When HgMg2Se5Zn2 (I-4m2, tetragonal) (at 1 GPa) is calculated with r2SCAN, the change in volume is -1.718 %.